The reaction C8H17S* + H2O → OctSH + OH* at a full inhibitor layer of 1-octanethiol (bound by OctSH → C8H17S* + ½ H2; 6.1 per nm²) on bare W(110) slab (1.48 nm² surface unit cell) was studied in r2SCAN+rVV10, where its H-S distance at the transition state (a bond that the reaction forms) equals 1.57 Å, its O-H distance at the transition state (a bond that the reaction breaks) equals 1.31 Å, its S-W distance at the transition state (a bond that the reaction breaks, shortest of 3) equals 2.54 Å, its S-W distance at the transition state (a bond that the reaction breaks, longest of 3) equals 3.17 Å, its lower bound on the transition state's imaginary frequency equals 923 cm-1 and its zero-point correction to the transition-state energy (relative to the separated reactants) equals -0.06 eV.

The reaction Hf(NEtMe)4 → HfC12H32N4(H)* (in which the surface's O-H bond parts, with what it took from the surface in brackets; Hf(NEtMe)4 = tetrakis(ethylmethylamido)hafnium) at a full inhibitor layer of aniline (bound by aniline + OH* → C6H6N* + H2O; 4.2 per nm²) on a-HfO2 with a surface OH coverage of 6.7 per nm² (cell footprint 1.19 nm², gas pressure set to 10 Pa) was studied in transition-state theory on rev-vdW-DF2//r2SCAN+rVV10 (remark: not checked against measurements; a product has no bond to the surface, and might desorb; a surface atom is drawn up, over an unknown barrier; an unconfirmed saddle; crowded by its periodic images; one patch of a glass that a learned potential made; the product can fall back, so it assumes a further step that takes 1 s; with estimated vibrations), where its log10 of the net rate per site in s⁻¹, ignoring competing reactions (150 °C) equals -30.2, its log10 of the net rate per site in s⁻¹, ignoring competing reactions (250 °C) equals -28.0 and its log10 of the net rate per site in s⁻¹, ignoring competing reactions (350 °C) equals -26.4.

The reaction HfCp2Me2 → HfC11H13* + CH3* (HfCp2Me2 = bis(cyclopentadienyl)dimethylhafnium) at a full inhibitor layer of butanethiol (bound by BuSH → C4H9S* + ½ H2; 6.1 per nm²), less one molecule per cell, on bare Cu(111) (1.48 nm² cell, gas at 10 Pa) was studied in transition-state theory on r2SCAN+rVV10 (remark: not checked against measurements; a surface atom is drawn up, over an unknown barrier; from a constrained structure, not a true saddle; the final products' energy is unknown; the inhibitors move aside, over an unknown barrier; with estimated vibrations), where its log10 of the net rate per site in s⁻¹, ignoring competing reactions (150 °C) equals -60.7, its log10 of the net rate per site in s⁻¹, ignoring competing reactions (250 °C) equals -49.5 and its log10 of the net rate per site in s⁻¹, ignoring competing reactions (350 °C) equals -41.8.

Within transition-state theory on optB88-vdW//r2SCAN+rVV10, bis(1-dimethylamino-2-propoxo)nickel adsorbed on bare Ru(0001) (1.57 nm² cell, gas at 10 Pa) (remark: not checked against measurements; the adsorbed molecule has a nearly broken bond) is found to have a log10 of the equilibrium fractional coverage by the intact molecule, ignoring reactions (250 °C) of 0.0.

The reaction Ru(tmm)(CO)3 → Ru(tmm)(CO)2* + CO* (Ru(tmm)(CO)3 = tricarbonyl(trimethylenemethane)ruthenium) at a full inhibitor layer of butanoic acid (bound by nPrCOOH → C4H7O2* + ½ H2; 5.6 per nm²) on clean TiN(100) (1.78 nm² surface unit cell) was studied in optB88-vdW//r2SCAN+rVV10 (remark: not checked against measurements; from a constrained structure, not a true saddle; its electronic state is in doubt), where its activation barrier (from the adsorbed state) equals 4.86 eV.

Bis(ethylbenzene)molybdenum adsorbed on α-cristobalite SiO2(101) with 4.9 Si-H per nm² (1.63 nm² cell) was studied in rev-vdW-DF2//r2SCAN+rVV10 (remark: not checked against measurements), where its molecular adsorption energy (negative if bound) equals -0.54 eV.